DFT results

At the PET-OMAD-S (machine-learned potential) level, a neutral Mg vacancy (14-fold site) in Mg4Ag3Ge (R-3m) (32-atom cell, from the pure elements) shows a formation energy of 1.06 eV.
At the SOGGA level, the neutral C interstitial (C$_\text{i}$) in Y$_8$Ge$_5$Te (I$\bar{4}$) (relative to the pure elements, supercell of 28 atoms) (remark: doubtful: it includes the strain energy of another functional's geometry) shows a formation energy of 0.93 eV.
According to SevenNet-l3i5 (machine-learned potential), the neutral Na vacancy (V$_\text{Na}$) (site 1 of 2) in NaPd$_3$Si$_2$ (Imm2) (relative to the pure elements, supercell of 36 atoms) has a formation energy of 1.52 eV.
At the PBEsol level, a neutral Te-on-Bi antisite (Te$_\text{Bi}$) in a sheet of BiSbTe$_3$ (relative to the pure elements, supercell of 20 atoms) shows a formation energy of 1.15 eV.
According to r²SCAN+rVV10, a neutral Ga-on-La antisite (Ga$_\text{La}$) in LaCoGa$_6$ (P4/mmm) (relative to the pure elements, supercell of 32 atoms) (remark: doubtful: the cell's symmetry or starting geometry may have kept it from a lower structure) has a formation energy of 4.33 eV.
At the r²SCAN+D3(BJ) level, the neutral Al vacancy (V$_\text{Al}$) (site 2 of 3) in YGaAl$_6$N$_8$ (P$\bar{4}$2m) (relative to the pure elements, supercell of 32 atoms) shows a formation energy of 8.62 eV.
According to LDA, a neutral Ni-on-Bi antisite (Ni$_\text{Bi}$) in LaNiBi (F$\bar{4}$3m) (relative to the pure elements, supercell of 24 atoms) (remark: doubtful: it includes the strain energy of another functional's geometry) has a formation energy of 3.99 eV.
According to r²SCAN+D3(BJ)-ATM, the neutral O vacancy (V$_\text{O}$) (3-fold site) in NaBiZr$_2$O$_6$ (C2/m) (relative to the pure elements, supercell of 30 atoms) has a formation energy of 4.36 eV.
At the LDA level, the neutral O interstitial (O$_\text{i}$) in Nb$_4$NiInC$_2$ (P$\bar{6}$m2) (relative to the pure elements, supercell of 32 atoms) (remark: doubtful: it includes the strain energy of another functional's geometry) shows a formation energy of -2.09 eV.
According to HSE06, the neutral Sb vacancy (V$_\text{Sb}$) (site 3 of 5) in In$_5$Ga$_2$As$_2$Sb$_5$ (R3m) (relative to the pure elements, supercell of 42 atoms) (remark: doubtful: it includes the strain energy of another functional's geometry) has a formation energy of 2.43 eV.
At the mBEEF level, the neutral C vacancy (V$_\text{C}$) (next to 6 Ti) in Ti$_3$WAl$_2$C$_2$ (P3m1) (relative to the pure elements, supercell of 32 atoms) (remark: doubtful: it includes the strain energy of another functional's geometry) shows a formation energy of 3.00 eV.
According to MS-B86bl, the neutral H interstitial (H$_\text{i}$) in Y$_6$As$_5$Bi (C2/m) (relative to the pure elements, supercell of 36 atoms) (remark: doubtful: it includes the strain energy of another functional's geometry) has a formation energy of 1.14 eV.
At the PBEsol level, the neutral Am vacancy (V$_\text{Am}$) in americium(III) chloride (P6$_3$/m) (24-atom simulation cell, Cl-rich chemical potentials) (remark: doubtful) shows a formation energy of 0.42 eV.
At the r2SCAN level, a neutral Ge vacancy (next to 1 Ge and 3 Si) in SnGe4Si9 (R3m) (42-atom cell, from the pure elements) shows a formation energy of 2.84 eV.
According to LDA, a neutral H interstitial in In5Al2N2P5 (Imm2) (28-atom cell, from the pure elements) (remark: doubtful: it includes the strain energy of another functional's geometry) has a formation energy of 1.10 eV.
At the LDA level, a neutral As vacancy in Ga2NAs (R3m) (28-atom cell, from the pure elements) (remark: doubtful: it includes the strain energy of another functional's geometry) shows a formation energy of 0.40 eV.
At the SevenNet-0 (machine-learned potential) level, the neutral Zr self-interstitial (Zr$_\text{i}$) in Hf$_2$ZrTiO$_8$ (P$\bar{4}$2m) (relative to the pure elements, supercell of 24 atoms) shows a formation energy of 2.27 eV.
At the LDA level, the neutral Si self-interstitial (Si$_\text{i}$) in Ti$_5$GeSi$_2$ (Ama2) (relative to the pure elements, supercell of 32 atoms) (remark: doubtful: it includes the strain energy of another functional's geometry) shows a formation energy of -1.07 eV.
According to HSE06, the neutral Zr vacancy (V$_\text{Zr}$) in Zr$_2$AlN (R$\bar{3}$m) (relative to the pure elements, supercell of 52 atoms) (remark: doubtful: it includes the strain energy of another functional's geometry) has a formation energy of 3.12 eV.
According to PBEsol, the neutral In vacancy (V$_\text{In}$) (site 2 of 3) in PdIn$_6$ (P4/mmm) (28-atom simulation cell, Pd-rich chemical potentials) (remark: doubtful) has a formation energy of 0.32 eV.
According to r²SCAN+rVV10, a neutral Ni-on-Cu antisite in Ni4CuAl3 (P4/mmm) (32-atom cell, from the pure elements) has a formation energy of 0.20 eV.
At the HSE06 level, the neutral Li interstitial (Li$_\text{i}$) in Ge$_5$Si$_2$C (Cm) (relative to the pure elements, supercell of 32 atoms) (remark: doubtful: it includes the strain energy of another functional's geometry) shows a formation energy of 0.22 eV.
According to HSE06, the neutral Fe vacancy (V$_\text{Fe}$) (next to 6 Fe and 8 Ti) in Ti$_4$Fe$_5$Al (P4/mmm) (relative to the pure elements, supercell of 40 atoms) (remark: doubtful: it includes the strain energy of another functional's geometry) has a formation energy of 2.05 eV.
At the PET-OMat-S (machine-learned potential) level, the neutral P vacancy (V$_\text{P}$) in Sc$_2$Rh$_5$P$_2$ (P4/mmm) (relative to the pure elements, supercell of 36 atoms) shows a formation energy of 2.94 eV.
At the PBEsol level, a W_Mn^× center in calcium manganese tungsten oxide Ca2MnWO6 (P21/c) (40-atom cell, from the pure elements) (remark: not the ground state; doubtful) shows a formation energy of 1.07 eV.
According to PBEsol+D3(BJ), the neutral Te vacancy (V$_\text{Te}$) (site 1 of 4) in CdZnSeTe (P1) (relative to the pure elements, supercell of 32 atoms) (remark: doubtful: it includes the strain energy of another functional's geometry) has a formation energy of 3.52 eV.
According to r²SCAN+rVV10, the neutral Cu vacancy (V$_\text{Cu}$) in CsLiCu$_2$Br$_4$ (I222) (relative to the pure elements, supercell of 32 atoms) has a formation energy of 0.03 eV.
At the r²SCAN+rVV10 level, the neutral Pb vacancy (V$_\text{Pb}$) in Zr$_6$Pb$_2$O (P4/mnc) (relative to the pure elements, supercell of 36 atoms) shows a formation energy of 3.69 eV.
According to r2SCAN, a neutral Ti-on-La antisite (Ti$_\text{La}$) in LaTi$_2$FeO$_6$ (R3) (relative to the pure elements, supercell of 40 atoms) has a formation energy of 2.18 eV.
According to PET-OMat-S (machine-learned potential), a neutral Al-on-Ga antisite (site 1 of 2) in Ga4Al3As7 (P1) (42-atom cell, from the pure elements) has a formation energy of -0.30 eV.
At the SG4 level, a neutral Cu vacancy in Ta3Cu2 (I4/mmm) (25-atom cell, Cu-rich) (remark: doubtful: it includes the strain energy of another functional's geometry) shows a formation energy of 1.77 eV.
According to HSE06, the neutral Zr vacancy (V$_\text{Zr}$) (site 1 of 2) in Zr$_2$GaN (R3m) (relative to the pure elements, supercell of 28 atoms) (remark: doubtful: it includes the strain energy of another functional's geometry) has a formation energy of 3.64 eV.